Simulation summary

fcc-Rh(100) + 1 F adatom/cell, 116 Å² surface cell / r²SCAN + Boltzmann transport (remark: this method missed its lab check) / 1 − p, with p the Fuchs specularity parameter (0 for specular reflection): 0.512 / surface-scattering contribution to the resistivity–thickness product per surface, thick-film limit: 3.41 μΩ cm nm / diffuse surface scattering cross section per defect: 11.8 Å² / increase in ρt over the clean surface, normalized to 1 defect per nm²: 0.79 μΩ cm nm
hydrolytic Zr–N bond cleavage with H3O⁺ in acidic aqueous solution (oxidised zirconium nitride surface modelled as a ZrF3-NHZr(OH)3 cluster), 3 further explicit waters, etchant at 1 mol/L, hydrolysis / LC-ωPBE-D3(BJ)/SMD//B3LYP-D4 (remark: this method missed its lab check; the metal has fewer neighbors than in many solids, so may react far more easily than its film; the metal may hold too few waters; ωB97M-V's barriers on metals are below measured ones; forms with a further bridge, which can be much lower, were left out) / ΔG‡ at 25 °C (maximum rise in G from the reactants or any prior minimum): 60.7 kJ/mol / log₁₀(k_TST/s⁻¹) per bond (25 °C, [etchant] = 1 M): 2.2